DFT results

crystal  symmetry  system  theory  remark  result
C3 Mo2 Ti2  R3m, No. 160  neutral Ti vacancy defect (Vac(Ti)) (site 2 of 2), 28-atom cell  LAK  -  density of states within about 0.4 eV of the Fermi level 0.424 states/eV per atom
Al4 Li9  P1̄, No. 2  Ge substitutional on Al (Ge(Al)) (site 1 of 2), 1 in 8  PBE  -  density of states within about 0.4 eV of the Fermi level 0.242 states/eV per atom
Al4 Ir2 Mo1 Ru2  P3m1, No. 156  neutral antisite Ru on the Ir sublattice (Ru(Ir)) (next to 7 Al and 1 Ru), 36-atom cell  r2SCAN  -  density of states within about 0.4 eV of the Fermi level 0.700 states/eV per atom
Fe1 Ni3  I4/mmm, No. 139  neutral Ni vacancy defect (Vac(Ni)) (site 2 of 2), 32-atom cell  LAK  -  density of states within about 0.4 eV of the Fermi level 0.601 states/eV per atom; spin polarisation near the Fermi level -63.04 %; largest spin moment on one atom 3.207 μB
Hf1 Se4 Ta1  -  two-dimensional (2D) nanosheet, under -3% of biaxial strain in its plane  LDA (VWN)  -  density of states within about 0.4 eV of the Fermi level 0.375 states/eV per atom
Ni1 Pd1  P3̄m1, No. 164  -  PBE  -  density of states within about 0.4 eV of the Fermi level 1.531 states/eV per atom; spin polarisation near the Fermi level -50.27 %; largest spin moment on one atom 0.762 μB
Hf5Zr2N7  R-3m  C substituting for N (site 4 of 4), 14.3% C  r2SCAN  -  density of states within about 0.4 eV of the Fermi level 0.280 states/eV per atom
Au5CuSn6  P-3m1  -  r2SCAN  -  density of states within about 0.4 eV of the Fermi level 0.318 states/eV per atom
ordered Sn₀.₂₅Si₀.₂₅Ge₀.₅  P4̄m2, No. 115  -  PBE  -  density of states within about 0.4 eV of the Fermi level 0.059 states/eV per atom; energy of mixing from SiGe and SnGe in the F-43m structure 48.85 meV/atom
In1 Sn1 Ta6  Pm3̄, No. 200  -  optB88-vdW  doubtful  density of states within about 0.4 eV of the Fermi level 1.120 states/eV per atom
C1 Si7  P4̄3m, No. 215  -  revPBE  -  density of states within about 0.4 eV of the Fermi level 0.066 states/eV per atom
SnSi3  P-6m2  neutral Sn vacancy, 32-atom cell  PBE  -  density of states within about 0.4 eV of the Fermi level 0.175 states/eV per atom
C1 Hf3 N2  P3̄m1, No. 164  Pb substitutional on Hf (Pb(Hf)) (site 2 of 3), 5.56% Pb  r2SCAN  -  density of states within about 0.4 eV of the Fermi level 0.237 states/eV per atom
C1 N1 Ta1 Ti1  R3m, No. 160  -  r²SCAN+D3(BJ)  -  density of states within about 0.4 eV of the Fermi level 0.311 states/eV per atom
Cu1 Mg2 O4 Zn1  Pm, No. 6  -  RPBE  -  density of states within about 0.4 eV of the Fermi level 0.349 states/eV per atom; spin polarisation near the Fermi level -62.67 %; largest spin moment on one atom 0.575 μB
Ga4 Li1 Y1  P6̄m2, No. 187  neutral Y vacancy defect (Vac(Y)), 36-atom cell  SCAN  -  density of states within about 0.4 eV of the Fermi level 0.206 states/eV per atom
C1 Cr4 Mo4 N7  P3m1, No. 156  Cu substitutional on Cr (Cu(Cr)) (site 3 of 4), 25% Cu  r2SCAN  doubtful  density of states within about 0.4 eV of the Fermi level 0.518 states/eV per atom
ordered W₀.₂₅Mo₀.₇₅  Cmmm, No. 65  -  LDA  -  density of states within about 0.4 eV of the Fermi level 0.624 states/eV per atom
yttrium monoselenide  I4/mmm, No. 139  I substitutional on Se (I(Se)), under -2.4% of biaxial strain in the (001) plane, 1 in 16  r2SCAN  -  density of states within about 0.4 eV of the Fermi level 0.463 states/eV per atom
F1 K1 N2 W1  Pmmm, No. 47  -  LDA  -  density of states within about 0.4 eV of the Fermi level 0.299 states/eV per atom
ruthenium  Fm3̄m, No. 225  neutral C interstitial (Cᵢ), 27-atom cell  LDA  -  density of states within about 0.4 eV of the Fermi level 0.924 states/eV per atom
Ge1 Si1 W1  I4mm, No. 107  Sn substitutional on Ge (Sn(Ge)), 1 in 9  rev-vdW-DF2  -  density of states within about 0.4 eV of the Fermi level 0.219 states/eV per atom
skutterudite cobalt triphosphide  -  Te substitutional on P (Te(P)), 4.17% Te  LDA  doubtful  density of states within about 0.4 eV of the Fermi level 0.169 states/eV per atom
C2 Nb1 Zr1  R3̄m, No. 166  -  PBEsol  -  density of states within about 0.4 eV of the Fermi level 0.297 states/eV per atom
ThCr2Si2  I4/mmm  neutral Cr interstitial, 25-atom cell  PBEsol  -  density of states within about 0.4 eV of the Fermi level 0.833 states/eV per atom; spin polarisation near the Fermi level -0.22 %; net spin moment of the cell 0.733 μB; largest spin moment on one atom 1.830 μB
Ga1 In1 N1 Sb1  R3m, No. 160  Co substitutional on Ga (Co(Ga)), 1 in 7  PBE  doubtful  density of states within about 0.4 eV of the Fermi level 0.249 states/eV per atom
1T-PtSe2  P-3m1  -  LDA  -  density of states within about 0.4 eV of the Fermi level 0.273 states/eV per atom
Pd1 Pt5 Si3  C2, No. 5  Co substitutional on Pd (Co(Pd)), 1 in 4  PBE  -  density of states within about 0.4 eV of the Fermi level 0.320 states/eV per atom
L10 NiCu  P4/mmm  Mn substituting for Cu, 1 in 16  PBE  doubtful  density of states within about 0.4 eV of the Fermi level 1.091 states/eV per atom; spin polarisation near the Fermi level -15.77 %
S1 Se3 Ta1 W1  P3m1, No. 156  neutral antisite W on the Se sublattice (W(Se)) (site 1 of 3), 24-atom cell  optB88-vdW  -  density of states within about 0.4 eV of the Fermi level 0.504 states/eV per atom
Nb1 W2  I4/mmm, No. 139  neutral antisite W on the Nb sublattice (W(Nb)), 27-atom cell  vdW-DF2  -  density of states within about 0.4 eV of the Fermi level 0.437 states/eV per atom
Sr1 Zn13  Fm3̄c, No. 226  -  PBE  -  density of states within about 0.4 eV of the Fermi level 0.158 states/eV per atom